Relaxed structures from a DFT study of interstitial Cu at the threading screw (c-type) dislocation in GaN (P63mc)

They can include metastable forms and reference structures, such as a clean host or a free molecule. Learned potentials proposed many of the starting structures, and made any amorphous part.

The defect in the dipole's cell (CuGa336N336, charge -3), relaxed in r2SCAN:
673
Lattice="17.5781 -19.2567 2.5678 20.6375 19.2567 -2.5087 0 0 10.3674" pbc="T T T"
N 15.424 13.255 -1.383
N 16.981 10.519 -1.334
N 23.313 10.569 -1.304
N 24.902 13.327 -1.291
N 20.144 10.551 -1.239
N 18.564 13.307 -1.179
N 21.732 13.323 -1.157
N 23.311 16.089 -0.987
Ga 13.748 8.696 -0.912
Ga 26.52 8.728 -0.892
N 20.148 16.077 -0.94
Ga 15.362 11.426 -0.789
Ga 15.338 5.949 -0.656
Ga 24.903 6.002 -0.688
Ga 16.944 8.694 -0.678
Ga 23.322 8.735 -0.67
Ga 24.928 11.476 -0.732
Ga 20.133 8.717 -0.596
Ga 18.541 11.456 -0.612
Ga 21.733 11.472 -0.594
Ga 16.951 14.204 -0.559
Ga 18.535 5.961 -0.509
Ga 21.724 5.978 -0.517
Ga 20.139 14.21 -0.453
Ga 23.331 14.22 -0.506
Ga 23.303 3.236 -0.359
N 4.255 3.245 -0.254
Ga 16.94 3.214 -0.328
Ga 20.126 3.225 -0.284
Ga 18.553 16.956 -0.233
Ga 21.728 16.963 -0.219
Ga 12.193 0.465 0.025
Ga 15.367 0.467 -0.008
Ga 18.539 0.469 -0.001
Ga 21.694 0.478 0
N 7.495 3.235 0.049
N 32.801 3.193 0.018
N 9.265 0.384 0.229
Ga 2.644 2.29 0.232
Ga 5.834 2.289 0.349
Ga 23.363 -2.269 0.365
Ga 34.464 2.261 0.393
N 28.281 -3.19 0.514
Ga 13.818 -2.286 0.481
N 9.05 5.957 0.498
N 31.226 5.961 0.471
Ga 26.565 -2.255 0.593
N 29.546 3.209 0.649
Ga 31.215 2.2 0.675
N 10.617 8.707 0.697
N 29.659 8.734 0.731
Ga 24.968 -5.025 0.779
N 8.949 -3.152 0.774
N 10.735 3.223 0.797
Ga 32.864 5.002 0.845
N 7.432 -5.929 0.918
Ga 12.239 -5.027 0.906
Ga 10.633 -2.244 0.936
Ga 9.052 2.387 0.859
Ga 7.396 5.034 0.867
N 28.055 5.987 0.92
N 12.219 5.95 0.97
N 13.79 8.7 1.043
Ga 10.649 -7.776 1.139
Ga 26.563 -7.784 1.082
Ga 8.983 7.782 1.149
N 26.481 8.743 1.064
Ga 28.149 -5.014 1.197
N 31.512 -3.288 1.158
N 15.397 11.426 1.164
N 24.898 11.501 1.223
N 5.822 -3.168 1.316
N 26.361 3.341 1.308
Ga 29.699 5.02 1.304
N 15.365 5.925 1.3
N 24.85 6.02 1.264
N 16.962 8.685 1.275
N 23.293 8.748 1.283
N 18.553 11.467 1.342
Ga 9.065 -4.988 1.362
N 13.795 3.141 1.438
Ga 10.58 5.028 1.386
N 18.539 5.938 1.445
N 21.706 5.963 1.436
N 20.129 8.715 1.357
N 21.72 11.49 1.359
N 16.98 14.222 1.396
N 23.313 14.254 1.449
Ga 7.479 -7.774 1.496
Ga 29.738 -7.799 1.456
N 34.566 -3.181 1.542
N 27.362 0.724 1.458
Ga 12.16 7.789 1.538
Ga 28.115 7.813 1.539
N 20.142 14.239 1.501
Ga 29.911 -2.389 1.637
N 16.955 3.17 1.628
N 23.273 3.209 1.593
Ga 31.376 -5.107 1.705
N 7.173 -0.376 1.662
Cu 28.995 0.022 1.672
N 20.121 3.188 1.671
Ga 13.752 10.539 1.653
Ga 26.523 10.571 1.714
N 18.556 16.995 1.724
N 21.724 17.003 1.736
Ga 5.882 -5.034 1.785
N 4.19 -0.393 1.806
Ga 27.964 2.436 1.823
Ga 26.479 5.151 1.812
Ga 15.341 7.784 1.843
Ga 24.909 7.848 1.846
Ga 7.405 -2.256 1.888
N 1.082 -0.413 1.855
N 33.186 -0.363 1.864
N 36.2 -0.418 1.922
N 15.39 0.395 1.948
N 24.736 0.423 1.925
Ga 13.744 5.028 1.869
Ga 16.954 10.521 1.901
Ga 23.327 10.575 1.928
Ga 15.38 13.24 1.857
Ga 24.933 13.32 1.939
N 12.24 0.285 1.982
N 18.54 0.421 1.954
N 21.67 0.432 1.954
Ga 18.54 7.791 1.999
Ga 21.728 7.814 1.999
Ga 20.138 10.551 1.992
N 30.547 -0.647 2.136
Ga 12.223 2.22 2.054
Ga 16.939 5.044 2.097
Ga 23.315 5.075 2.07
Ga 18.546 13.289 2.05
Ga 21.736 13.308 2.074
Ga 4.264 -2.281 2.189
Ga 32.953 -2.26 2.167
Ga 24.886 2.326 2.231
N 2.638 2.355 2.188
Ga 20.13 5.056 2.157
Ga 23.331 16.057 2.241
N 15.411 -16.026 2.31
N 18.624 -16.018 2.252
N 16.997 -2.341 2.275
N 20.175 -2.332 2.254
N 23.354 -2.335 2.324
Ga 8.812 0.348 2.306
Ga 15.367 2.289 2.317
N 5.812 2.382 2.298
Ga 20.135 16.043 2.289
N 13.828 -2.366 2.432
Ga 18.541 2.302 2.392
Ga 21.716 2.312 2.38
N 34.501 2.364 2.355
N 17.007 -13.288 2.504
N 20.216 -13.282 2.509
N 18.599 -5.078 2.481
N 21.79 -5.075 2.528
N 18.607 -10.551 2.606
N 17.005 -7.819 2.629
N 20.204 -7.813 2.615
N 15.41 -5.087 2.582
N 26.567 -2.322 2.563
Ga 2.64 0.465 2.593
Ga 5.737 0.476 2.583
N 31.305 2.427 2.64
N 13.791 -13.298 2.655
N 23.426 -13.286 2.688
N 15.401 -10.558 2.684
N 21.813 -10.547 2.683
N 24.985 -5.063 2.734
Ga 16.974 -0.456 2.698
Ga 20.119 -0.449 2.696
Ga 23.236 -0.444 2.717
Ga 26.352 -0.39 2.689
Ga 34.67 0.465 2.709
Ga 37.738 0.461 2.676
Ga 17.029 -16.971 2.805
N 13.808 -7.822 2.794
N 23.403 -7.806 2.754
Ga 13.831 -0.464 2.756
Ga 31.761 0.584 2.794
N 8.96 2.27 2.813
N 7.424 5.065 2.821
N 32.867 5.106 2.8
N 25.011 -10.551 2.915
N 12.199 -10.544 2.908
N 12.228 -5.095 2.858
N 10.676 -2.425 2.896
N 26.59 -7.81 3.038
Ga 18.593 -3.208 2.974
Ga 21.766 -3.202 3.005
Ga 4.215 3.218 2.975
Ga 15.421 -14.228 3.126
Ga 18.613 -14.219 3.06
Ga 21.798 -14.218 3.145
N 10.61 -7.775 3.096
N 28.165 -5.09 3.15
Ga 15.431 -3.217 3.065
Ga 10.717 -0.537 3.11
N 9.029 7.774 3.107
Ga 17.016 -11.473 3.238
Ga 20.201 -11.466 3.24
Ga 17.017 -5.967 3.202
Ga 20.193 -5.959 3.18
Ga 24.952 -3.171 3.161
Ga 32.922 3.237 3.231
Ga 15.425 -8.726 3.341
Ga 18.608 -8.716 3.256
Ga 21.79 -8.709 3.322
Ga 23.372 -5.947 3.308
N 9.01 -4.995 3.322
Ga 7.382 3.184 3.264
N 10.627 4.981 3.347
N 29.644 5.03 3.263
Ga 13.825 -11.479 3.387
Ga 23.383 -11.468 3.401
N 29.781 -7.799 3.412
Ga 13.847 -5.98 3.382
Ga 12.297 -3.244 3.364
Ga 24.965 -8.715 3.539
N 7.434 -7.754 3.453
N 12.203 7.76 3.496
N 28.069 7.796 3.497
Ga 12.236 -8.713 3.569
Ga 26.53 -5.965 3.609
N 29.852 -2.649 3.556
N 13.789 10.534 3.609
Ga 10.648 -11.477 3.678
Ga 10.654 -5.938 3.725
N 31.431 -5.127 3.653
N 5.847 -4.981 3.743
Ga 28.108 -3.256 3.721
Ga 8.981 5.931 3.723
Ga 31.293 5.942 3.697
N 26.488 10.565 3.67
N 7.431 -2.173 3.848
N 27.982 2.289 3.772
Ga 29.675 3.183 3.846
N 13.794 4.99 3.826
N 26.454 5.07 3.766
N 15.375 7.768 3.798
N 24.888 7.818 3.799
N 15.383 13.3 3.809
Ga 9.065 -8.697 3.899
Ga 28.144 -8.711 3.874
Ga 10.571 8.705 3.925
N 16.968 10.536 3.853
N 20.139 10.556 3.945
N 23.311 10.57 3.882
N 24.899 13.328 3.894
Ga 29.735 -5.96 4.041
Ga 9.082 -3.168 3.979
Ga 29.894 -0.734 4.017
N 12.244 2.176 3.999
Ga 10.569 3.144 3.994
N 23.297 5.047 4.025
N 18.551 7.782 3.952
N 21.72 7.801 3.952
Ga 29.703 8.715 3.959
N 18.551 13.315 4.005
N 21.725 13.327 4.028
Ga 7.481 -5.932 4.146
N 32.971 -2.267 4.121
N 4.262 -2.232 4.146
N 16.961 5.015 4.051
N 20.132 5.03 4.111
N 24.866 2.291 4.19
Ga 12.152 5.937 4.198
Ga 28.116 5.962 4.15
N 20.126 16.084 4.245
N 23.3 16.092 4.197
N 15.378 2.247 4.27
N 18.548 2.265 4.346
N 21.715 2.276 4.336
Ga 13.747 8.704 4.271
Ga 26.523 8.726 4.292
Ga 31.386 -3.34 4.426
Ga 15.346 11.452 4.394
Ga 5.903 -3.177 4.542
N 2.667 0.505 4.545
N 5.86 0.538 4.516
Ga 26.503 3.255 4.533
Ga 15.339 5.952 4.527
Ga 24.913 5.996 4.501
Ga 16.939 8.703 4.505
Ga 23.324 8.734 4.516
Ga 24.927 11.476 4.452
N 20.134 -0.486 4.65
N 37.711 0.497 4.629
Ga 20.132 8.72 4.588
Ga 18.536 11.462 4.573
Ga 21.73 11.474 4.591
Ga 16.937 14.212 4.623
N 13.769 -0.514 4.711
N 16.961 -0.494 4.652
N 23.286 -0.483 4.668
N 26.406 -0.458 4.656
N 31.406 0.467 4.723
N 34.557 0.489 4.662
Ga 13.739 3.201 4.662
Ga 18.535 5.964 4.675
Ga 21.726 5.98 4.667
Ga 20.131 14.214 4.732
Ga 23.327 14.222 4.678
N 17.04 -16.909 4.763
Ga 34.522 -3.225 4.751
Ga 28.081 0.456 4.791
Ga 23.32 3.243 4.818
N 18.584 -3.232 4.928
Ga 7.514 -0.407 4.902
N 4.258 3.246 4.931
Ga 16.945 3.215 4.856
Ga 20.134 3.225 4.899
N 18.616 -14.167 5.015
N 15.384 -3.239 5.021
N 21.784 -3.228 4.962
Ga 4.275 -0.449 5.043
Ga 18.524 16.955 4.958
Ga 21.714 16.964 4.966
N 15.423 -14.163 5.082
N 21.808 -14.161 5.098
N 20.202 -5.967 5.133
N 24.993 -3.221 5.125
Ga 1.085 -0.462 5.091
Ga 32.957 -0.504 5.137
N 10.464 -0.411 5.09
Ga 24.869 0.521 5.131
N 17.011 -11.436 5.191
N 20.211 -11.434 5.192
N 18.607 -8.703 5.209
N 16.999 -5.971 5.155
Ga 36.132 -0.477 5.168
Ga 12.194 0.465 5.209
Ga 15.372 0.468 5.177
Ga 18.549 0.471 5.186
Ga 21.716 0.484 5.19
N 7.496 3.236 5.234
N 32.846 3.23 5.189
N 13.81 -11.435 5.341
N 15.403 -8.705 5.294
N 21.81 -8.703 5.276
N 13.791 -5.968 5.338
N 23.408 -5.964 5.265
N 12.162 -3.212 5.326
N 23.411 -11.445 5.355
N 9.264 0.384 5.415
Ga 2.647 2.291 5.417
Ga 15.457 -16.038 5.538
Ga 18.626 -16.041 5.482
N 12.198 -8.705 5.525
N 25.01 -8.714 5.496
Ga 16.995 -2.286 5.504
Ga 20.178 -2.28 5.482
Ga 5.835 2.29 5.533
N 10.609 -11.462 5.635
N 26.608 -5.958 5.57
Ga 23.363 -2.264 5.553
Ga 34.485 2.271 5.574
Ga 17.025 -13.293 5.734
Ga 20.203 -13.29 5.74
N 10.589 -5.94 5.684
Ga 18.601 -5.037 5.712
N 28.226 -3.177 5.687
Ga 13.818 -2.285 5.665
N 9.051 5.959 5.682
N 31.237 5.961 5.656
Ga 18.61 -10.541 5.837
N 28.194 -8.723 5.831
Ga 20.2 -7.787 5.846
Ga 15.419 -5.042 5.812
Ga 21.787 -5.029 5.759
Ga 26.544 -2.247 5.767
Ga 31.289 2.227 5.831
N 29.608 3.198 5.807
Ga 13.846 -13.29 5.883
Ga 23.382 -13.298 5.916
Ga 15.426 -10.544 5.914
Ga 21.794 -10.54 5.913
N 9.02 -8.701 5.855
Ga 17.015 -7.792 5.86
N 10.619 8.709 5.881
N 29.657 8.726 5.916
Ga 13.829 -7.795 6.024
Ga 23.385 -7.783 5.984
N 29.783 -5.949 6
Ga 24.969 -5.012 5.965
N 8.947 -3.151 5.958
Ga 9.053 2.387 6.043
N 10.736 3.223 5.982
Ga 32.88 5.015 6.038
Ga 12.238 -10.549 6.136
Ga 24.978 -10.549 6.145
N 7.431 -5.928 6.102
Ga 12.239 -5.026 6.09
Ga 10.632 -2.244 6.12
Ga 7.398 5.035 6.051
N 28.071 5.959 6.105
N 12.221 5.951 6.154
N 13.792 8.701 6.226
N 26.486 8.729 6.247
Ga 10.649 -7.774 6.324
Ga 26.562 -7.778 6.268
Ga 8.985 7.784 6.333
N 15.393 11.44 6.345
Ga 28.139 -4.99 6.382
N 31.375 -3.168 6.364
N 24.901 11.495 6.407
Ga 9.064 -4.987 6.546
N 5.817 -3.167 6.5
N 26.479 3.178 6.487
Ga 29.717 4.998 6.486
N 15.368 5.924 6.484
N 24.892 5.962 6.452
N 16.963 8.688 6.458
N 20.135 8.709 6.541
N 23.308 8.726 6.469
N 18.555 11.466 6.526
N 21.725 11.482 6.543
Ga 29.735 -7.782 6.635
N 13.799 3.14 6.622
Ga 10.581 5.029 6.57
N 18.546 5.935 6.628
N 21.722 5.951 6.621
N 16.984 14.229 6.577
N 23.315 14.251 6.632
Ga 7.479 -7.774 6.68
N 34.528 -3.17 6.712
Ga 29.726 -2.189 6.737
Ga 12.162 7.79 6.722
Ga 28.116 7.793 6.722
N 20.145 14.237 6.685
N 7.168 -0.375 6.847
N 28.249 0.349 6.817
N 16.965 3.168 6.812
N 23.321 3.183 6.778
Ga 13.756 10.538 6.838
Ga 31.323 -5.038 6.883
N 20.141 3.181 6.854
Ga 26.524 10.561 6.897
N 18.564 16.995 6.909
N 21.728 17.002 6.919
Ga 5.88 -5.033 6.969
N 1.044 -0.411 7.044
N 4.177 -0.392 6.991
Ga 28.121 2.283 6.959
Ga 26.524 5.052 6.977
Ga 15.344 7.784 7.026
Ga 24.927 7.812 7.025
Ga 15.377 13.257 7.034
Ga 7.402 -2.256 7.073
N 32.915 -0.387 7.091
N 36.098 -0.414 7.119
N 15.402 0.394 7.132
N 18.569 0.419 7.139
N 21.747 0.425 7.142
N 24.939 0.409 7.086
Ga 13.747 5.028 7.052
Ga 16.953 10.526 7.082
Ga 23.334 10.561 7.11
Ga 24.934 13.316 7.121
N 29.528 -0.28 7.219
N 12.245 0.284 7.165
Ga 12.226 2.219 7.238
Ga 18.542 7.79 7.182
Ga 21.735 7.805 7.182
Ga 20.14 10.548 7.175
Ga 18.547 13.289 7.234
Ga 16.943 5.042 7.28
Ga 20.139 5.051 7.341
Ga 23.332 5.056 7.255
Ga 21.739 13.303 7.257
N 18.629 -16.016 7.436
Ga 4.257 -2.28 7.374
N 20.194 -2.33 7.437
Ga 32.91 -2.299 7.365
Ga 24.934 2.305 7.44
N 2.628 2.353 7.372
Ga 23.334 16.056 7.424
N 15.427 -16.019 7.494
N 17.006 -2.34 7.458
N 23.398 -2.332 7.51
Ga 8.809 0.347 7.491
Ga 15.373 2.289 7.501
N 34.458 2.348 7.53
N 5.807 2.381 7.481
Ga 20.141 16.043 7.474
N 13.832 -2.366 7.615
Ga 18.553 2.3 7.576
Ga 21.741 2.308 7.566
N 17.013 -13.284 7.688
N 20.219 -13.28 7.694
N 18.605 -5.075 7.665
N 21.801 -5.068 7.712
N 26.636 -2.392 7.736
N 13.802 -13.288 7.84
N 18.61 -10.547 7.79
N 17.008 -7.816 7.812
N 20.208 -7.809 7.799
N 15.413 -5.086 7.765
Ga 26.533 -0.475 7.84
Ga 2.618 0.464 7.776
Ga 5.728 0.476 7.767
N 31.241 2.409 7.82
N 23.428 -13.283 7.872
N 15.406 -10.553 7.868
N 21.815 -10.544 7.867
N 23.408 -7.802 7.938
N 25 -5.058 7.92
Ga 13.837 -0.464 7.939
Ga 16.99 -0.455 7.881
Ga 20.162 -0.448 7.877
Ga 23.348 -0.438 7.892
Ga 34.51 0.447 7.881
Ga 31.365 0.524 7.873
Ga 37.679 0.456 7.858
Ga 17.037 -16.969 7.992
N 13.81 -7.82 7.977
N 12.229 -5.095 8.042
N 8.958 2.27 7.996
N 7.423 5.064 8.004
N 32.85 5.071 7.994
N 12.201 -10.542 8.092
N 25.015 -10.545 8.1
N 10.678 -2.425 8.079
Ga 18.616 -14.218 8.245
N 26.601 -7.795 8.224
Ga 15.436 -3.215 8.249
Ga 18.604 -3.204 8.157
Ga 21.792 -3.191 8.19
Ga 4.209 3.215 8.158
Ga 15.428 -14.224 8.313
Ga 21.8 -14.216 8.329
N 10.609 -7.777 8.28
N 28.208 -5.063 8.344
Ga 10.719 -0.537 8.291
N 9.029 7.772 8.29
Ga 17.018 -11.47 8.422
Ga 20.204 -11.463 8.424
Ga 18.611 -8.713 8.44
Ga 17.021 -5.964 8.386
Ga 20.201 -5.953 8.363
Ga 24.995 -3.167 8.368
Ga 7.379 3.182 8.447
Ga 32.87 3.185 8.423
Ga 15.428 -8.723 8.525
Ga 21.794 -8.706 8.506
Ga 23.384 -5.942 8.492
N 9.01 -4.997 8.506
Ga 12.299 -3.244 8.547
N 10.626 4.98 8.53
N 29.626 5.026 8.451
Ga 13.829 -11.473 8.572
Ga 23.386 -11.464 8.585
N 7.434 -7.758 8.637
N 29.787 -7.797 8.594
Ga 13.848 -5.979 8.566
Ga 24.973 -8.706 8.722
N 29.935 -2.43 8.715
N 12.203 7.756 8.679
N 28.066 7.799 8.678
Ga 12.237 -8.712 8.753
Ga 26.555 -5.944 8.792
N 31.419 -5.085 8.83
N 13.794 10.524 8.794
Ga 10.65 -11.478 8.862
Ga 10.654 -5.939 8.909
N 5.848 -4.983 8.927
Ga 28.214 -3.231 8.91
N 27.906 2.294 8.917
N 26.441 5.069 8.929
Ga 8.979 5.93 8.907
Ga 31.282 5.932 8.88
N 26.488 10.566 8.852
N 7.432 -2.174 9.031
N 13.793 4.988 9.01
N 15.376 7.764 8.982
N 24.887 7.818 8.977
Ga 9.063 -8.702 9.083
Ga 28.149 -8.709 9.057
Ga 29.608 3.196 9.061
N 18.555 7.776 9.134
N 21.722 7.797 9.135
Ga 10.57 8.7 9.108
Ga 29.702 8.714 9.142
Ga 29.753 -5.968 9.234
Ga 9.083 -3.169 9.162
N 12.241 2.176 9.183
Ga 10.567 3.143 9.176
N 16.96 5.013 9.234
N 23.293 5.04 9.208
Ga 7.481 -5.935 9.329
N 33.006 -2.261 9.309
N 4.264 -2.234 9.329
N 20.13 5.028 9.293
Ga 28.098 5.97 9.331
Ga 29.665 -0.633 9.356
N 24.847 2.266 9.393
Ga 12.151 5.934 9.381
N 15.375 2.246 9.454
N 18.542 2.264 9.529
N 21.702 2.273 9.517
Ga 31.406 -3.295 9.597
Ga 5.904 -3.179 9.725
N 2.665 0.505 9.726
N 5.86 0.537 9.698
Ga 26.455 3.288 9.732
N 26.256 -0.593 9.752
N 16.954 -0.496 9.833
N 20.117 -0.491 9.827
N 23.245 -0.495 9.834
N 31.311 0.399 9.828
N 34.535 0.496 9.818
N 37.704 0.498 9.806
Ga 13.736 3.2 9.845
N 17.02 -16.914 9.947
N 13.767 -0.516 9.894
Ga 34.535 -3.224 9.954
Ga 27.787 0.563 9.961
N 18.582 -3.235 10.111
N 21.782 -3.233 10.144
Ga 7.514 -0.407 10.084
N 18.61 -14.172 10.199
N 15.383 -3.241 10.204
Ga 4.274 -0.449 10.224
N 15.411 -14.179 10.267
N 21.805 -14.164 10.282
N 16.997 -5.974 10.339
N 20.2 -5.97 10.316
N 24.998 -3.239 10.328
Ga 1.081 -0.46 10.27
Ga 32.922 -0.48 10.29
Ga 36.115 -0.467 10.337
N 10.464 -0.411 10.271
Ga 24.828 0.478 10.342
N 17.007 -11.443 10.375
N 20.208 -11.437 10.376
N 18.605 -8.707 10.392
N 23.406 -5.971 10.448
N 13.804 -11.448 10.527
N 23.409 -11.447 10.539
N 15.401 -8.71 10.479
N 21.809 -8.706 10.46
N 13.791 -5.971 10.522
N 12.162 -3.213 10.509
Ga 15.424 -16.06 10.721
Ga 18.611 -16.048 10.665
N 12.197 -8.709 10.709
N 25.011 -8.716 10.678
Ga 16.993 -2.287 10.687
Ga 20.176 -2.283 10.664
N 10.606 -11.47 10.819
N 26.614 -5.963 10.751
Ga 17.015 -13.303 10.917
Ga 20.198 -13.294 10.923
N 10.59 -5.941 10.868
Ga 18.6 -5.039 10.895
Ga 21.786 -5.033 10.94
Ga 18.606 -10.546 11.02
N 9.02 -8.703 11.038
N 28.196 -8.728 11.014
Ga 17.013 -7.796 11.043
Ga 20.198 -7.79 11.029
Ga 15.418 -5.043 10.996
Ga 13.831 -13.309 11.066
Ga 23.38 -13.3 11.098
Ga 15.421 -10.552 11.098
Ga 21.792 -10.543 11.096
Ga 13.828 -7.797 11.208
Ga 23.383 -7.788 11.167
N 29.801 -5.969 11.191
Ga 12.235 -10.554 11.319
Ga 24.977 -10.551 11.327
